| formula | space group | case | functional | remark | result |
|---|---|---|---|---|---|
| CoSi2 | Fm-3m | interstitial Si | r2SCAN + transition-state theory with r2SCAN vibrations | this method missed its lab check on diffusion in compounds; its lowest form is Si on Co's site plus Co interstitial; the vibrations may not be converged with the k-points | lg D of the migrating defect, D in cm² s⁻¹, 300 °C -25.6 |
| hexagonal Al3Y intermetallic | P63/mmc | yttrium-on-aluminum-site plus aluminum monovacancy pair | PBEsol + transition-state theory with r2SCAN vibrations | the same calculation in r2SCAN missed its lab check on diffusion in compounds | base-10 logarithm of the point-defect diffusivity (cm²/s) at 300 °C for migration within the basal plane -21.1 |
| cubic ruthenium monosilicide (RuSi) | Pm-3m | missing Si atom | r2SCAN + transition-state theory with r2SCAN vibrations | this method missed its lab check on diffusion in compounds | lg D of the migrating defect, D in cm² s⁻¹, 300 °C -18.4 |
| the Al adatom on Al/Ni-terminated CsCl-type NiAl(110) | - | ideal cut | r2SCAN + transition-state theory with r2SCAN vibrations | this method missed its lab check on pure metals' adatoms | log10 of the defect diffusion coefficient in cm²/s at 300 °C perpendicular to [001] -7.6; base-10 logarithm of the surface mass-transport coefficient δD in cm³ s⁻¹ across [001] at 100 °C, stoichiometric material -34.4; base-10 logarithm of the surface mass-transport coefficient δD in cm³ s⁻¹ across [001] at 300 °C, stoichiometric material -25.7; base-10 logarithm of the surface mass-transport coefficient δD in cm³ s⁻¹ across [001] at 400 °C, stoichiometric material -23.3 |
| single silicon adatom on the silicon-terminated (211) face of CuAl2-structured Ta2Si | - | surface reconstruction not considered | r2SCAN + transition-state theory with r2SCAN vibrations | this method missed its lab check on pure metals' adatoms; another, rearranged cut of this plane is lower; this ideal face wouldn't be stable in equilibrium | log10 of the defect diffusion coefficient in cm²/s at 300 °C perpendicular to [-111] -19.4 |
| Cu adatom on Al/Cu-terminated θ-CuAl2(101) | - | lowest-energy surface reconstruction found within the (1×1) cell | RPBE + transition-state theory with r2SCAN vibrations | the same calculation in r2SCAN missed its lab check on pure metals' adatoms; its lowest form is Cu on Al's site plus Al adatom; a lower path may exist; this form of the face wouldn't be stable in equilibrium; the path runs obliquely to this direction | log10 D_defect (cm²/s) at 300 °C, ∥ [-1-11] -9.2; lg(δD) for surface mass transport parallel to [-1-11], δD in cm³/s, T = 100 °C, stoichiometric crystal -23.8; lg(δD) for surface mass transport parallel to [-1-11], δD in cm³/s, T = 300 °C, stoichiometric crystal -18.8; lg(δD) for surface mass transport parallel to [-1-11], δD in cm³/s, T = 400 °C, stoichiometric crystal -17.5 |
| the Si adatom on Ni-terminated δ-Ni2Si(100) | - | ideal cut, lowest-energy termination | PBEsol + transition-state theory with r2SCAN vibrations | the same calculation in r2SCAN missed its lab check on pure metals' adatoms | log10 D_defect (cm²/s) at 300 °C, ∥ [010] -10.8; lg(δD) for surface mass transport parallel to [010], δD in cm³/s, T = 100 °C, stoichiometric crystal -30.4; lg(δD) for surface mass transport parallel to [010], δD in cm³/s, T = 300 °C, stoichiometric crystal -23.4; lg(δD) for surface mass transport parallel to [010], δD in cm³/s, T = 400 °C, stoichiometric crystal -21.5 |
| orthorhombic palladium monosilicide (PdSi) | Pnma | Si self-interstitial | RPBE + transition-state theory with r2SCAN vibrations | the same calculation in r2SCAN missed its lab check on diffusion in compounds; its lowest form is Si on Pd's site plus Pd interstitial; a lower path may exist | log10 of the defect diffusion coefficient along the a axis in cm²/s at 300 °C -8.0 |
| single Zr vacancy on Al3Zr(100) (L12 structure, Al/Zr termination) | - | unreconstructed, termination with the lowest surface energy | r2SCAN + transition-state theory with r2SCAN vibrations | this method missed its lab check on pure metals' adatoms; may include the magnetism of the slab's underside; uses lower magnetic states in which it wasn't relaxed; an unusually large prefactor, for which the harmonic approximation is untested | common logarithm of the diffusion coefficient of the individual defect in cm²/s at 300 °C -26.0; log10(δD_s / cm³ s⁻¹) at 100 °C, stoichiometric crystal -56.5; log10(δD_s / cm³ s⁻¹) at 300 °C, stoichiometric crystal -39.1; log10(δD_s / cm³ s⁻¹) at 400 °C, stoichiometric crystal -34.2 |
| tetragonal Ru2Al3 intermetallic | I4/mmm | missing Ru atom | r2SCAN + transition-state theory with r2SCAN vibrations | this method missed its lab check on diffusion in compounds; uses lower magnetic states in which it wasn't relaxed | base-10 logarithm of the point-defect diffusivity (cm²/s) at 300 °C for migration within the basal plane -25.4 |
| cubic rhodium metal (Rh) | Fm-3m | vacancy | PBEsol + transition-state theory with r2SCAN vibrations | the same calculation in r2SCAN missed its lab check on diffusion in compounds, but not in pure metals | lg D of the migrating defect, D in cm² s⁻¹, 300 °C -18.5 |
| vacant Si site at the Y-terminated (010) facet of YSi (structure type CrB) | - | unreconstructed, termination with the lowest surface energy | PBEsol + transition-state theory with r2SCAN vibrations | the same calculation in r2SCAN missed its lab check on pure metals' adatoms; uses lower magnetic states in which it wasn't relaxed; this ideal face wouldn't be stable in equilibrium | log10 of the defect diffusion coefficient in cm²/s at 300 °C perpendicular to [001] -31.6; base-10 logarithm of the surface mass-transport coefficient δD in cm³ s⁻¹ across [001] at 100 °C, stoichiometric material -80.5; base-10 logarithm of the surface mass-transport coefficient δD in cm³ s⁻¹ across [001] at 300 °C, stoichiometric material -55.3; base-10 logarithm of the surface mass-transport coefficient δD in cm³ s⁻¹ across [001] at 400 °C, stoichiometric material -48.2 |
| orthorhombic Ni5Al3 intermetallic | Cmmm | Ni–Al vacancy pair, in the setting with a < b | r2SCAN + transition-state theory with r2SCAN vibrations | this method missed its lab check on diffusion in compounds; a lower path may exist | lg D of the migrating defect in the [010] direction (b axis), D in cm² s⁻¹, 300 °C -14.0 |
| orthorhombic hafnium monosilicide (HfSi) | Pnma | Si self-interstitial | PBEsol + transition-state theory with r2SCAN vibrations | the same calculation in r2SCAN missed its lab check on diffusion in compounds | log₁₀ of the defect's own diffusivity parallel to c (cm²/s, not multiplied by defect concentration) at 300 °C -16.4 |
| the Zr vacancy on Si-terminated C49 ZrSi2(021) | - | ideal cut | PBEsol + transition-state theory with r2SCAN vibrations | the same calculation in r2SCAN missed its lab check on pure metals' adatoms; its lowest form is Si vacancy plus Si on Zr's site; a lower path may exist; a lower form of the defect may exist; may not be converged with the cell's size; another, rearranged cut of this plane is lower; this ideal face wouldn't be stable in equilibrium; an unusually large prefactor, for which the harmonic approximation is untested | log10 D_defect (cm²/s) at 300 °C, ∥ [100] -23.8; lg(δD) for surface mass transport parallel to [100], δD in cm³/s, T = 100 °C, stoichiometric crystal -60.4; lg(δD) for surface mass transport parallel to [100], δD in cm³/s, T = 300 °C, stoichiometric crystal -42.1; lg(δD) for surface mass transport parallel to [100], δD in cm³/s, T = 400 °C, stoichiometric crystal -37.0 |
| Si surface vacancy on C40 TaSi2(10-10) (Si-terminated) | - | lowest-energy surface reconstruction found within the (1×1) cell | PBEsol + transition-state theory with r2SCAN vibrations | the same calculation in r2SCAN missed its lab check on pure metals' adatoms; a lower form of the defect may exist; this form of the face wouldn't be stable in equilibrium | log10 D_defect (cm²/s) at 300 °C, ∥ [010] -11.4 |
| hexagonal Al3Ir intermetallic | P63/mmc | Al–Ir vacancy pair | PBEsol + transition-state theory with r2SCAN vibrations | the same calculation in r2SCAN missed its lab check on diffusion in compounds; a lower path may exist; may not be converged with the cell's size; the crystal distorts easily, so it may depend on the cell | log₁₀ of the defect's own diffusivity parallel to c (cm²/s, not multiplied by defect concentration) at 300 °C -27.3 |
| Cu vacancy on Al-terminated D513 Cu2Al3(0001) | - | lowest-energy surface reconstruction found within the (1×1) cell | PBEsol + transition-state theory with r2SCAN vibrations | the same calculation in r2SCAN missed its lab check on pure metals' adatoms; its lowest form is Al vacancy plus Al on Cu's site; a lower path may exist; this form of the face wouldn't be stable in equilibrium; an unusually large prefactor, for which the harmonic approximation is untested | common logarithm of the diffusion coefficient of the individual defect in cm²/s at 300 °C -12.9; log10(δD_s / cm³ s⁻¹) at 100 °C, stoichiometric crystal -36.9; log10(δD_s / cm³ s⁻¹) at 300 °C, stoichiometric crystal -26.6; log10(δD_s / cm³ s⁻¹) at 400 °C, stoichiometric crystal -23.7 |
| Al adatom on Al-terminated L12 Al3Lu(110) | - | unreconstructed, termination with the lowest surface energy | RPBE + transition-state theory with r2SCAN vibrations | the same calculation in r2SCAN missed its lab check on pure metals' adatoms; this ideal face wouldn't be stable in equilibrium | log10 D_defect (cm²/s) at 300 °C, ∥ [001] -9.1 |
| monoclinic CuAl intermetallic | C2/m | missing Al atom, unit cell angle β = 125° | PBEsol + transition-state theory with r2SCAN vibrations | the same calculation in r2SCAN missed its lab check on diffusion in compounds; its lowest form is Cu vacancy plus Cu on Al's site | log10 of the defect diffusion coefficient along the a axis in cm²/s at 300 °C -11.2 |
| trigonal Ni2Al3 intermetallic | P-3m1 | Ni–Al vacancy pair | r2SCAN + transition-state theory with r2SCAN vibrations | this method missed its lab check on diffusion in compounds; a lower path may exist | base-10 logarithm of the point-defect diffusivity (cm²/s) at 300 °C for migration within the basal plane -15.7 |
| cubic lithium aluminide (LiAl) | Fd-3m | Li–Al vacancy pair | r2SCAN + transition-state theory with r2SCAN vibrations | this method missed its lab check on diffusion in compounds; its lowest form is 2 × Li vacancy plus Li on Al's site; a lower path may exist | lg D of the migrating defect, D in cm² s⁻¹, 300 °C -14.3 |
| atomic Si adsorbed on the Pd/Si-terminated (11-21) facet of Pd2Si (structure type Fe2P) | - | lowest-energy surface reconstruction found within the (1×1) cell | r2SCAN + transition-state theory with r2SCAN vibrations | this method missed its lab check on pure metals' adatoms; the vibrations may not be converged with the k-points; the crystal distorts easily, so it may depend on the cell; may be far off, as the crystal is nearly unstable; the path runs obliquely to this direction | log10 D_defect (cm²/s) at 300 °C, ∥ [11-2] -7.7; lg(δD) for surface mass transport parallel to [11-2], δD in cm³/s, T = 100 °C, stoichiometric crystal -29.7; lg(δD) for surface mass transport parallel to [11-2], δD in cm³/s, T = 300 °C, stoichiometric crystal -23.0; lg(δD) for surface mass transport parallel to [11-2], δD in cm³/s, T = 400 °C, stoichiometric crystal -21.2 |
| Lu vacancy on the Lu-terminated C15-Al2Lu(100) surface | - | unreconstructed, termination with the lowest surface energy | r2SCAN + transition-state theory with r2SCAN vibrations | this method missed its lab check on pure metals' adatoms; a lower path may exist; uses lower magnetic states in which it wasn't relaxed; this ideal face wouldn't be stable in equilibrium | log10 of the defect diffusion coefficient in cm²/s at 300 °C along the faster of two orthogonal surface directions -20.8 |